Calculated properties

Ta2TiSb (P42/mmc, no. 131), Mo_Ti defect, 1 in every 8 substituted by GGA-PBEsol => density of states within about 0.4 eV of the Fermi level 0.899 states/eV per atom
Ag5Pt3 (P4/mmm, no. 123), v_Ag^{0} defect (site 1 of 3), 32-site supercell by DFT-LDA (remark: doubtful) => density of states within about 0.4 eV of the Fermi level 0.754 states/eV per atom
Al2Rh3Fe (P4/mmm, no. 123) by r²SCAN => density of states within about 0.4 eV of the Fermi level 0.413 states/eV per atom, spin polarisation near the Fermi level -47.75 %, largest spin moment on one atom 3.381 μB
AlCrZnS4 (Imma, no. 74) by r²SCAN => lattice constant a 7.068 Å, lattice constant b 7.082 Å, lattice constant c 10.01 Å
IrN2 (P21/c, no. 14), As_N defect (site 1 of 2), 1 in every 32 substituted by r²SCAN => lattice constant a 4.875 Å, lattice constant b 4.945 Å, lattice constant c 4.926 Å, mean distance from the doped site to its nearest neighbour 1.733 Å, change in volume per atom 2.724 %
LaSb, (110)-oriented slab, thickness ≈ 15 Å, Gd substituted for the outermost La by HSE => net moment 1.54 μB per atom
PtRhScY (P4mm, no. 99), (110) slab, thickness t = 9.4 Å by r2SCAN+SOC (remark: doubtful) => density of states within about 0.2 eV of the Fermi level 0.534 states/eV per atom
fluorite-type Sn2Pt, Ga_Pt defect, 1 in every 8 substituted by rev-vdW-DF2 (remark: doubtful: it includes the strain energy of another functional's geometry) => substitution energy 1.53 eV